Calculated properties

At the HSE06 level, ErBO3 (C2/c) (remark: 4f levels left out) shows a calculated energy band gap of 7.44 eV.
According to r²SCAN+U, Ca<sub>2</sub>MgCr<sub>2</sub>O<sub>8</sub>·2H<sub>2</sub>O (P-1) has a calculated energy band gap of 0.66 eV.
According to HSE06, C<sub>12</sub>H<sub>10</sub>B<sub>2</sub>N<sub>2</sub>O<sub>2</sub> (P2<sub>1</sub>/c) has a calculated energy band gap of 4.09 eV.
According to HSE06, Cu2HgSnSe2S2 (C2) has a calculated energy band gap of 0.51 eV.